We ran rev-vdW-DF2 on Ni(acac)2 adsorbed on Al/Ni-terminated NiAl(110) precovered with 1.8 CH3CH(CH2)CH3 per nm² (1.64 nm² cell, acac: acetylacetonate) and found that its shortest Ni_ads–Ni_surf distance is 2.56 Å, its minimum adsorbate–surface Ni–Al distance is 2.66 Å, its minimum adsorbate–surface O–Al distance is 1.90 Å, its maximum C-C bond length within the adsorbate is 1.51 Å, its d_max(Ni-O) within the adsorbate is 2.07 Å and its d_max(C-O) within the adsorbate is 1.32 Å.